DFT results

crystal  space group  case  functional  result
diamond cubic silicon  Fd-3m  Os_i, charge 0, spin 1, about Td symmetry, nucleus: Si with 4 Si at 2.35 to 2.39 Å and 1 Os at 2.71 Å, 2.71 Å from the atom with the most spin, mean of 6 alike  HSE06 hybrid DFT  spin-up minus spin-down electron count in the atom's Voronoi cell 0.010 electrons; s-projected spin magnetization within the atom's PAW sphere -0.002 electrons; p-orbital spin population in the atom's PAW sphere -0.010 electrons; integrated d spin density inside the atomic PAW sphere 0.008 electrons
β-silicon carbide  -  nearest-neighbor V_Si–V_C pair, 3C polytype, charge 0, spin 1, about C3v symmetry, nucleus: Si with 4 C at 1.88 to 1.89 Å, 4.72 Å from the atom with the most spin, mean of 3 alike  HSE06 hybrid DFT  spin-up minus spin-down electron count in the atom's Voronoi cell -0.001 electrons
monoclinic hafnia  -  Ta_Hf, charge -1, spin 1, about C1 symmetry, nucleus: Hf with 7 O at 2.04 to 2.26 Å, 3.39 Å from the atom with the most spin  DD-PBE0 on HSE06 geometries  spin-up minus spin-down electron count in the atom's Voronoi cell 0.019 electrons